We ran r²SCAN shifted to the HSE06 gap on AmB2O4Cl (P-1) and found that its absorption threshold for vertical transitions at α = 1 μm⁻¹ is 3.32 eV, its calculated onset–gap separation (E_onset − E_gap) is 0.04 eV, its absorption threshold for vertical transitions at α = 10 μm⁻¹ is 7.67 eV, its direct-transition absorption coefficient α(589 nm) is 0.00 per μm and its ideal solar cell efficiency η (thickness L = 0.5 μm, direct absorption) is 1.8 %.
We ran r²SCAN+rVV10 shifted to the HSE06 gap on Sr2CuCl6 (P21/c) and found that its absorption threshold for vertical transitions at α = 1 μm⁻¹ is 2.93 eV, its calculated onset–gap separation (E_onset − E_gap) is 0.11 eV, its absorption threshold for vertical transitions at α = 10 μm⁻¹ is 3.00 eV, its direct-transition absorption coefficient α(589 nm) is 0.00 per μm and its ideal solar cell efficiency η (thickness L = 0.5 μm, direct absorption) is 2.9 %.
When C19H17NaO19Zn3 (P1) is calculated with r²SCAN+rVV10 shifted to the HSE06 gap, the absorption threshold for vertical transitions at α = 1 μm⁻¹ is 4.76 eV, the calculated onset–gap separation (E_onset − E_gap) is 0.03 eV, the absorption threshold for vertical transitions at α = 10 μm⁻¹ is 4.88 eV, the direct-transition absorption coefficient α(589 nm) is 0.00 per μm and the ideal solar cell efficiency η (thickness L = 0.5 μm, direct absorption) is 0.0 %.
We ran r²SCAN+rVV10 shifted to the HSE06 gap on Sr2OBrCl (C2/m) and found that its absorption threshold for vertical transitions at α = 1 μm⁻¹ is 5.05 eV, its calculated onset–gap separation (E_onset − E_gap) is 0.20 eV, its absorption threshold for vertical transitions at α = 10 μm⁻¹ is 6.10 eV, its direct-transition absorption coefficient α(589 nm) is 0.00 per μm and its ideal solar cell efficiency η (thickness L = 0.5 μm, direct absorption) is 0.0 %.
We ran r²SCAN+U shifted to the HSE06 gap on Na2PbNiF6 (C2/m) and found that its absorption threshold for vertical transitions at α = 1 μm⁻¹ is 5.65 eV, its calculated onset–gap separation (E_onset − E_gap) is 0.13 eV, its absorption threshold for vertical transitions at α = 10 μm⁻¹ is 5.84 eV, its direct-transition absorption coefficient α(589 nm) is 0.00 per μm and its ideal solar cell efficiency η (thickness L = 0.5 μm, direct absorption) is 0.0 %.
We ran r²SCAN+rVV10 shifted to the HSE06 gap on calcium chlorite (Ccce) and found that its absorption threshold for vertical transitions at α = 1 μm⁻¹ is 5.01 eV, its calculated onset–gap separation (E_onset − E_gap) is 0.77 eV, its absorption threshold for vertical transitions at α = 10 μm⁻¹ is 5.70 eV, its direct-transition absorption coefficient α(589 nm) is 0.00 per μm and its ideal solar cell efficiency η (thickness L = 0.5 μm, direct absorption) is 0.0 %.
When terbium bromide (P63/mmc) is calculated with r²SCAN+rVV10 shifted to the HSE06 gap (remark: 4f levels left out), the absorption threshold for vertical transitions at α = 1 μm⁻¹ is 4.08 eV, the calculated onset–gap separation (E_onset − E_gap) is 0.45 eV, the absorption threshold for vertical transitions at α = 10 μm⁻¹ is 4.72 eV, the direct-transition absorption coefficient α(589 nm) is 0.00 per μm and the ideal solar cell efficiency η (thickness L = 0.5 μm, direct absorption) is 0.0 %.
When Rb2(O2)Br (C2/m) is calculated with r²SCAN+rVV10 shifted to the HSE06 gap, the absorption threshold for vertical transitions at α = 1 μm⁻¹ is 4.34 eV, the calculated onset–gap separation (E_onset − E_gap) is 1.58 eV, the absorption threshold for vertical transitions at α = 10 μm⁻¹ is 7.42 eV, the direct-transition absorption coefficient α(589 nm) is 0.00 per μm and the ideal solar cell efficiency η (thickness L = 0.5 μm, direct absorption) is 0.3 %.
When NaBiWMoO8 (I-4) is calculated with r²SCAN shifted to the HSE06 gap, the absorption threshold for vertical transitions at α = 1 μm⁻¹ is 4.43 eV, the calculated onset–gap separation (E_onset − E_gap) is 0.41 eV, the absorption threshold for vertical transitions at α = 10 μm⁻¹ is 4.46 eV, the direct-transition absorption coefficient α(589 nm) is 0.00 per μm and the ideal solar cell efficiency η (thickness L = 0.5 μm, direct absorption) is 0.0 %.
We ran r²SCAN shifted to the HSE06 gap on Y3TaO7 (P-1) and found that its absorption threshold for vertical transitions at α = 1 μm⁻¹ is 5.57 eV, its calculated onset–gap separation (E_onset − E_gap) is 0.33 eV, its absorption threshold for vertical transitions at α = 10 μm⁻¹ is 5.89 eV, its direct-transition absorption coefficient α(589 nm) is 0.00 per μm and its ideal solar cell efficiency η (thickness L = 0.5 μm, direct absorption) is 0.0 %.
When cupric tetrafluoroborate (C2/m) is calculated with r²SCAN+rVV10 shifted to the HSE06 gap, the absorption threshold for vertical transitions at α = 1 μm⁻¹ is 6.03 eV, the calculated onset–gap separation (E_onset − E_gap) is 1.40 eV, the absorption threshold for vertical transitions at α = 10 μm⁻¹ is 6.46 eV, the direct-transition absorption coefficient α(589 nm) is 0.00 per μm and the ideal solar cell efficiency η (thickness L = 0.5 μm, direct absorption) is 0.0 %.
When EuSnSbO6 (P312) is calculated with r²SCAN shifted to the HSE06 gap, the absorption threshold for vertical transitions at α = 1 μm⁻¹ is 3.37 eV, the calculated onset–gap separation (E_onset − E_gap) is 0.07 eV, the absorption threshold for vertical transitions at α = 10 μm⁻¹ is 3.42 eV, the direct-transition absorption coefficient α(589 nm) is 0.00 per μm and the ideal solar cell efficiency η (thickness L = 0.5 μm, direct absorption) is 1.9 %.